We ran PBEsol+DMFT on SrMn2Sb2 [P-3m1] (remark: not the ground state) and found that its largest lasting moment of a d shell in the paramagnet is 3.683 μB and its largest instantaneous moment of a d shell is 3.803 μB. We ran PBEsol+DMFT on Ni3S [Cmcm] (+1.5% biaxial strain in the (001) plane) and found that its largest lasting moment of a d shell in the paramagnet is 0.226 μB, its largest instantaneous moment of a d shell is 1.004 μB and its mass enhancement of the quasiparticles is 1.844. We ran PBEsol+DMFT on Ba3FeBi2O9 [P-3m1] and found that its largest lasting moment of a d shell in the paramagnet is 4.451 μB and its largest instantaneous moment of a d shell is 4.516 μB. We ran PBEsol+DMFT on Ti3FeIrGa3 [P-6] and found that its largest lasting moment of a d shell in the paramagnet is 0.139 μB, its largest instantaneous moment of a d shell is 1.707 μB and its mass enhancement of the quasiparticles is 1.139. When Fe3Pt2Ni [P4/mmm] is calculated with PBEsol+DMFT, the largest lasting moment of a d shell in the paramagnet is 2.606 μB and the largest instantaneous moment of a d shell is 2.829 μB. When infinite-layer CaCuO2 ((100) plane strained biaxially by +1%) is calculated with PBEsol+DMFT, the largest lasting moment of a d shell in the paramagnet is 0.245 μB, the largest instantaneous moment of a d shell is 0.794 μB and the mass enhancement of the quasiparticles is 2.124. When Sr2LaFeRu2O9 [P-3m1] is calculated with PBEsol+DMFT, the largest lasting moment of a d shell in the paramagnet is 4.587 μB and the largest instantaneous moment of a d shell is 4.630 μB. When Ta4Cr3 [P6/mmm] is calculated with PBEsol+DMFT, the largest lasting moment of a d shell in the paramagnet is 0.215 μB, the largest instantaneous moment of a d shell is 1.987 μB and the mass enhancement of the quasiparticles is 1.148. When BaV2PdO8 [P-3] is calculated with PBEsol+DMFT, the largest lasting moment of a d shell in the paramagnet is 0.005 μB and the largest instantaneous moment of a d shell is 1.107 μB. When Cu3Au-type Pd3Sn is calculated with PBEsol+DMFT, the largest lasting moment of a d shell in the paramagnet is 0.015 μB, the largest instantaneous moment of a d shell is 0.673 μB and the mass enhancement of the quasiparticles is 1.026. When CrB4 [Immm] (-1.6% strain applied along the [100] axis) is calculated with PBEsol+DMFT, the largest lasting moment of a d shell in the paramagnet is 0.000 μB, the largest instantaneous moment of a d shell is 1.775 μB and the mass enhancement of the quasiparticles is 1.109. We ran PBEsol+DMFT on MnPtCoNi5 [P4/mmm] and found that its largest lasting moment of a d shell in the paramagnet is 3.550 μB and its largest instantaneous moment of a d shell is 3.708 μB. We ran PBEsol+DMFT on half-Heusler TaFeSb [F-43m] (+0.8% biaxial strain in the (111) plane) and found that its largest lasting moment of a d shell in the paramagnet is 0.000 μB and its largest instantaneous moment of a d shell is 1.648 μB. We ran PBEsol+DMFT on TaMoC2 [R3m] and found that its largest lasting moment of a d shell in the paramagnet is 0.026 μB, its largest instantaneous moment of a d shell is 1.711 μB and its mass enhancement of the quasiparticles is 1.032. We ran PBEsol+DMFT on Ba3Ti2S6 [I4/mmm] and found that its largest lasting moment of a d shell in the paramagnet is 0.437 μB, its largest instantaneous moment of a d shell is 1.524 μB and its mass enhancement of the quasiparticles is 1.475. When Hf2TiMnAl3 [P6mm] (+2% strain applied along the [11-20] axis) is calculated with PBEsol+DMFT, the largest lasting moment of a d shell in the paramagnet is 2.130 μB and the largest instantaneous moment of a d shell is 2.818 μB. We ran PBEsol+DMFT on Pb2MnO2Cl2 [I4/mmm] and found that its largest lasting moment of a d shell in the paramagnet is 4.776 μB and its largest instantaneous moment of a d shell is 4.799 μB. We ran PBEsol+DMFT on TiRuTe [F-43m] and found that its largest lasting moment of a d shell in the paramagnet is 0.033 μB and its largest instantaneous moment of a d shell is 1.555 μB. When ScZrCoZn [P4mm] is calculated with PBEsol+DMFT, the largest lasting moment of a d shell in the paramagnet is 0.462 μB, the largest instantaneous moment of a d shell is 1.496 μB and the mass enhancement of the quasiparticles is 1.361. We ran PBEsol+DMFT on Pd2PtAl [P4/mmm] and found that its largest lasting moment of a d shell in the paramagnet is 0.000 μB, its largest instantaneous moment of a d shell is 0.692 μB and its mass enhancement of the quasiparticles is 1.012. We ran PBEsol+DMFT on MoTeS4 [P2/m] ((100) plane strained biaxially by +3%) and found that its largest lasting moment of a d shell in the paramagnet is 1.766 μB and its largest instantaneous moment of a d shell is 2.365 μB. We ran PBEsol+DMFT on NiCo [Fddd] and found that its largest lasting moment of a d shell in the paramagnet is 1.126 μB, its largest instantaneous moment of a d shell is 1.710 μB and its mass enhancement of the quasiparticles is 2.759. When LiNi2AsP [Cmcm] is calculated with PBEsol+DMFT, the largest lasting moment of a d shell in the paramagnet is 0.072 μB, the largest instantaneous moment of a d shell is 0.987 μB and the mass enhancement of the quasiparticles is 1.234. We ran PBEsol+DMFT on MgNb2B6 [P6/mmm] and found that its largest lasting moment of a d shell in the paramagnet is 0.098 μB, its largest instantaneous moment of a d shell is 1.676 μB and its mass enhancement of the quasiparticles is 1.052.